Calculated properties

## PbSnCl$_{4}$ (space group R$\bar{3}$m, rhombohedral), -2.4% biaxial strain in the (11-20) plane
PBE0@PBE results
theoretical band gap: 4.56 eV

## B2 RuAl (space group Pm-3m), +2.4% uniaxial strain along [110]
DFT-PBEsol results
density of states within about 0.2 eV of the Fermi level: 0.780 states/eV per atom
mean Fermi velocity: 5.624 10⁵ m/s
energy relative to the unstrained cell: 7.020 meV/atom
uniaxial stress, positive in tension: 6.901 GPa